Computed values

Q: What does DFT-PBEsol give for PdIn$_8$ in I4/mmm?
A: The crystallographic density D$_x$ is 7.962 g/cc, the mean nearest-neighbour distance is 3.014 Å, the cell parameter a is 11.36 Å, the unit-cell edge length c is 3.311 Å and the mean bond length between the Pd site and its 12 nearest neighbours is 3.115 Å.

Q: What does HSE06+D3 give for PtSeS in P2/m (P2/m order with 58% unlike pairs)?
A: The crystallographic density D$_x$ is 8.279 g/cc, the mean nearest-neighbour distance is 2.410 Å, the cell parameter a is 6.250 Å, the unit cell dimension b is 3.608 Å, the unit-cell edge length c is 11.08 Å and the angle β between the conventional lattice vectors a and c is 100.6 °.

Task: estimate the DFT-PBEsol result for Hg$_4$SSe$_3$ in P3m1.
Answer: crystallographic density D$_x$ 7.899 g/cc, mean nearest-neighbour distance 2.618 Å, cell parameter a 4.299 Å, unit-cell edge length c 14.07 Å and mean bond length between the Hg site and its 4 nearest neighbours 2.635 Å

Task: estimate the DFT-r2SCAN result for MnFe4Co15 in P4/mmm.
Answer: crystallographic density D$_x$ 8.644 g/cc, mean nearest-neighbour distance 2.496 Å, cell parameter a 3.547 Å, unit-cell edge length c 17.75 Å and mean bond length between the Co site and its 12 nearest neighbours 2.509 Å

Task: estimate the DFT-r2SCAN result for Nb$_6$Pt$_7$ in R$\bar{3}$m.
Answer: crystallographic density D$_x$ 14.75 g/cc, mean nearest-neighbour distance 2.681 Å, cell parameter a 5.218 Å, unit-cell edge length c 27.55 Å and average Pt-site bond length (first coordination sphere) 2.805 Å

Task: estimate the DFT-r2SCAN result for Li$_2$LaSbTe$_3$S in Pm.
Answer: crystallographic density D$_x$ 4.977 g/cc, mean nearest-neighbour distance 2.781 Å, cell parameter a 7.541 Å, unit cell dimension b 4.298 Å, unit-cell edge length c 7.674 Å and angle β between the conventional lattice vectors a and c 112.4 °

Q: What does DFT-r2SCAN give for Cd5Hg2S7 in R3m?
A: The crystallographic density D$_x$ is 5.490 g/cc, the mean nearest-neighbour distance is 2.551 Å, the cell parameter a is 4.174 Å, the unit-cell edge length c is 71.43 Å and the mean bond length between the S site and its 4 nearest neighbours is 2.554 Å.

Q: What does DFT-PBEsol give for CsPbInBr$_5$Cl in P1 (at 3 GPa) (remark: doubtful)?
A: The crystallographic density D$_x$ is 5.730 g/cc, the minimum first-shell distance around In is 2.534 Å, the longest In–X distance (X = first-shell neighbor) is 2.685 Å and the relative volume change is -28.85 %.